Calculated properties

HSE06 hybrid DFT run on SnSb3Te6, substitutional chlorine on the tellurium site (site 3 of 6) in a sheet, 1/12 substitution finished: density of states within about 0.4 eV of the Fermi level = 0.274 states/eV per atom
DFT (PBEsol) run on Sr2Cu2CoO2S2 (I4/mmm), (100) surface, 5.7 Å film finished: mean distance to the nearest neighbour = 2.192 Å, distance between the film's outermost nuclei = 4.339 Å, shortest distance between two atoms = 1.857 Å
r2SCAN meta-GGA run on Hf-Ru-Cu compound Hf3RuCu2 (#123), (101) slab, d_slab = 9.1 Å finished: work function = 4.0 eV
SOGGA run on Al6P2As3Sb (#156) finished: calculated widest gap near the Fermi level = 0.294 eV, calculated gap between filled and empty levels = 0.294 eV
DFT (PBEsol) run on Fe-Al compound Fe5Al8 (#217), substitutional arsenic on the aluminum site (12-fold site), 1/16 substitution finished: substitution energy = 1.0 eV
PET-OMat-S (machine-learned potential) run on Ca-Ti-Ga compound CaTi2Ga4 (#139) finished: bulk modulus = 76 GPa
DFT (PBEsol) run on vanadium germanide V10Ge7 (#162) finished: energy of formation = -0.4 eV/atom
HSE12s run on Y3SnTe2 (C2/c), Se substituting for Te (site 2 of 2), 1 in 12 finished: density of states within about 0.4 eV of the Fermi level = 0.276 states/eV per atom
r2SCAN+rVV10 run on W-Co-Al compound WCo2Al (#123), (110) slab, d_slab = 7.6 Å finished: work function = 4.9 eV
DFT (PBEsol) run on Ca-Ni-In compound Ca3Ni4In4 (#217) finished: volume = 21 Å³/atom
HSE06 hybrid DFT run on W-Al compound WAl5 (#15), substitutional hafnium on the tungsten site, 1/6 substitution finished: density of states within about 0.4 eV of the Fermi level = 0.182 states/eV per atom
PET-MAD-S 1.6 (machine-learned potential) run on scandium phosphide Sc7P3 (#186), neutral scandium monovacancy (site 1 of 3), supercell of 40 atoms, under scandium-rich conditions finished: defect formation energy = 2.5 eV
r2SCAN+D3(BJ) run on CZTS (#82), substitutional ruthenium on the zinc site, 1/5 substitution finished: net spin moment of the cell = 2 μB, largest spin moment on one atom = 1.166 μB
HSE06 hybrid DFT run on Fe5CoPd2Pt2 (Pmm2) (remark: doubtful: it includes the strain energy of another functional's geometry) finished: energy of mixing from Fe5CoPt4 and Fe5CoPd4 in the Pmmm structure = -6.202 meV/atom
HISS run on CV2 (P-3m1) finished: density of states within about 0.4 eV of the Fermi level = 0.303 states/eV per atom
HSEsol run on V2Pd3Au3 (Fmmm) finished: density of states within about 0.4 eV of the Fermi level = 0.239 states/eV per atom, spin polarisation near the Fermi level = 54.17 %, largest spin moment on one atom = 2.509 μB
MVS run on Mg-Ti-Co-Rh compound Mg3TiCo3Rh (#24) finished: density of states within about 0.4 eV of the Fermi level = 1.046 states/eV per atom
r2SCAN+rVV10 run on Ru-Ir-Ni compound Ru4IrNi2 (#156), substitutional platinum on the ruthenium site (site 5 of 8), 4.17% Pt doping finished: density of states within about 0.4 eV of the Fermi level = 1.080 states/eV per atom
PET-OMat-S (machine-learned potential) run on LuAuAl (P31m), Zn substituting for Al, 1 in 9 finished: substitution energy = 0.3 eV
MACE-MPA-0 (machine-learned potential) run on Ba-Sr-Zn compound BaSr2Zn (#123) finished: volume = 43 Å³/atom
PET-OMat-S (machine-learned potential) run on L12 FePd3 (#221), substitutional aluminum on the iron site, 1/8 substitution finished: substitution energy = -2.0 eV
r2SCAN+D3(BJ) run on Sc-Zr-Ru-Ag compound ScZrRuAg (#99), (110) slab, d_slab = 4.5 Å finished: surface energy = 1.7 J/m2
DFT (PBEsol) run on tantalum nitride (#109) finished: energy of formation = -1.3 eV/atom; vs expt.: TaN (phase not stated): formation enthalpy -252.4 kJ/mol (298 K)
EAM (force field) run on Ti-Ni compound Ti7Ni3 (#186) finished: lowest optical phonon at the zone centre (negative if imaginary) = 65.67 cm⁻¹
r2SCAN+D3(BJ) run on W2V2S5Te3 (#6), neutral tungsten monovacancy (4-fold site), 24 atoms per supercell finished: mean outward shift of the defect site's first shell of neighbours = -0.146 Å, largest shift of a host atom = 0.453 Å
HSE06 hybrid DFT run on Cs3InF4 (R3m) finished: volume = 27 Å³/atom
HSE03 run on A-type holmium oxide (remark: not the ground state) finished: net moment = 1.6 μB/atom
r2SCAN meta-GGA run on sodium vanadium bromide Na3VBr6 (#5) finished: lattice constant a = 7.182 Å, lattice constant b = 12.14 Å, lattice constant c = 7.102 Å
r2SCAN+SOC run on barium thioaluminate(100) surface (#125), d_slab = 15.3 Å finished: calculated band gap = 4.0 eV; vs expt.: bulk BaAl2S4 (cubic, Pa-3): band gap 4.1 eV
r2SCAN+SOC run on TaNbSn (I4mm), (100) surface, 8.8 Å film finished: work function = 3.9 eV
r2SCAN+SOC run on HfTi2MoN4 (P-3m1), neutral N vacancy (next to 3 Mo and 3 Ti), 32-atom cell finished: density of states within about 0.4 eV of the Fermi level = 0.516 states/eV per atom
HSE06 hybrid DFT run on barium indium germanide Ba3In2Ge2 (#71), (010) slab, d_slab = 10.1 Å finished: calculated band gap = 0.0 eV